[Fe(C2H3O2)(H2O)5]²⁺ in aqueous solution, octahedral, sextet, ligand bound by 1 carboxyl O; ligand, in any protonation state: acetate; B3LYP-D4/C-PCM with no outer waters; r(O–H) for the most positive H: 0.973 Å; ZPVE: 456.9 kJ mol⁻¹; ligancy of Fe: 6
wurtzite-structure GaN with 8.33% of its cation sites occupied by Sc, (0001) monodomain film, in-plane biaxial strain +1%, a single quasi-random Ga44Sc4N48 configuration; r2SCAN (remark: not checked against measurements); e33: 1.09 C m⁻²; e31: -0.35 C m⁻²; e15: -0.22 C m⁻²; effective thin-film piezoelectric coefficient e31,f: -0.68 C m⁻²
monoclinic HfO2, La_{Hf}, spin magnetic moments of 3 and 2 μB in charge states +2 and +1, respectively; DD-r²SCAN (remark: the same atoms are lower as another defect; the host itself traps this carrier about as well); transition level ε(2+/+) measured from the VBM: 0.72 eV; transition level ε(2+/+) measured down from the CBM: 5.86 eV
ferroelectric o-phase (Pca21) Hf0.5Zr0.5O2 (001) layer between two grounded Ag (111) contacts, 8 cation planes thick, ordered alloy, fcc Ag strained to fit the film, abrupt single-domain model, polarization counted from cubic fluorite, at the interface that the polarization points away from; r²SCAN+rVV10 (remark: not checked against measurements); interfacial Hf–Ag contact density (Hf in the film, Ag in the electrode): 8.8 per nm²; minimum Hf(film)–Ag(electrode) interatomic distance d_min: 3.44 Å; avg. contact length, film Hf to electrode Ag: 3.67 Å
amorphous SiO2 surface with 4.1 OH nm⁻², etch step (*O)2SiF2 + HCl(g) → (*O)SiClF2 + *OH (HCl breaking the Si-O back bond), Si site, starting bonds (Å): F 1.58, F 1.58, O 1.59, O 1.61, cell 1.45 nm²; RPBE//r²SCAN+rVV10 (remark: r2SCAN+rVV10 missed its lab check on barriers; one patch of a glass that a learned potential made; one site of one small amorphous model; the reference surface relaxed to a lower form; the surface is metastable, as it has a lower form); activation energy from the adsorbed state: 1.57 eV; TS energy relative to separated reactants: 1.52 eV; reverse activation energy: 0.93 eV
F_O defect in a-In-Zn-O (In/Zn = 2/1), O site with original O–In bond lengths of 2.13, 2.17, 2.18 and 2.24 Å, EF at the CBM, referenced to ½F2 and ½O2; r2SCAN (remark: a learned potential made the glass; not checked against measurements; one site in one model); E^f (q = +1): -1.81 eV
an isolated pair of neutral K and W atoms, lowest electronic state found, relative to the separate atoms; scalar-relativistic LDA (remark: not checked against measurements); interaction potential at an internuclear distance of 0.3 Å: 8065.6 eV; interaction potential at an internuclear distance of 0.35 Å: 5384.1 eV; interaction potential at an internuclear distance of 0.4 Å: 3704.4 eV; interaction potential at an internuclear distance of 0.45 Å: 2595.1 eV; interaction potential at an internuclear distance of 0.5 Å: 1859.3 eV; interaction potential at an internuclear distance of 0.6 Å: 1024.1 eV
amorphous In-Ga-Zn oxide (In:Ga:Zn = 3:1:2), In atom (bonded to 5 O; 3.85 Å from the defect) at interstitial H (charge -1; as H on metal; nearest metals Zn at 1.7 Å, In at 1.9 Å, In at 2.8 Å, Zn at 3.0 Å and Zn at 3.2 Å); r2SCAN (remark: such values missed their lab check, which had only other elements; a learned potential made the glass; usually not the lowest form at this charge; includes a lasting rearrangement of the glass); ¹¹⁵In C_Q: 136 MHz; quadrupolar asymmetry: 0.79
Si/Ti-terminated Ti5Si3(0001) with an adlayer of Ti atoms, surface cell area 1.44 nm²; r²SCAN+rVV10//rev-vdW-DF2 (remark: not checked against measurements; run without spin, with rev-vdW-DF2's change with spin added); mean energy of formation per adsorbate from Ti(s) at 0.7 per nm²: 0.03 eV; mean energy of formation per adsorbate from Ti(s) at 2.8 per nm²: -0.02 eV; mean energy of formation per adsorbate from Ti(s) at 4.2 per nm²: -0.04 eV; mean energy of formation per adsorbate from Ti(s) at 15.3 per nm²: 0.08 eV; mean energy of formation per adsorbate from Ti(s) at 16.0 per nm²: 0.07 eV
β-Si3N4, Si_{i}, spin-polarized, total moment 1 μB at charge state +3 and 0 μB at charge state +2, not the lowest-energy structure but a metastable one at charge state +2; DD-r²SCAN (remark: such values missed their lab check); Eem^vert (e⁻ capture, initial q = +3): 4.74 eV; vertical optical ionization energy, hole to the valence band, initial charge state +3: 2.21 eV
diamond cubic Si [Fd-3m, cubic], Mo_{Si}, lowest-energy structure taken separately for each charge; DD-r²SCAN; algebraically smallest eigenvalue of Pij, the elastic dipole tensor, in the -1 charge state with EF at the valence-band edge (positive if the crystal expands): 1.8 eV; intermediate principal value of the elastic dipole tensor (positive = expansive) for charge state -1, Fermi level at the VBM: 1.8 eV; P1 in the -1 charge state for EF = Ev (elastic dipole principal values ordered P1 ≥ P2 ≥ P3, positive for dilatation of the crystal): 4.2 eV
bixbyite In2O3 [Ia-3, cubic], V_{In}–Zn_{In} center, charge -1, spin 1/2, on the In site with 6 O at a mean 2.18 Å and the In site with 6 O at a mean 2.19 Å, about C1 symmetry, nucleus: In with 5 O at 2.09 to 2.20 Å, 3.36 Å from the atom with the most spin; HSE06 (remark: the isotropic part lacks core polarization); principal ¹¹⁵In hyperfine coupling constant of smallest magnitude: -27.4 MHz; intermediate-magnitude principal value of the ¹¹⁵In hyperfine tensor: -31.6 MHz; largest-magnitude principal value of the ¹¹⁵In hyperfine tensor: -32.7 MHz